## (CH3)2NNH2 on CH2CHCH2-precovered Ru(0001) (2.9 CH2CHCH2/nm²), lateral cell area: 1.02 nm²
rev-vdW-DF2 results
shortest N–Ru bond length between adsorbate and surface: 2.19 Å
C–N bond distance in the adsorbate: 1.47 Å
intra-adsorbate N–N bond length: 1.47 Å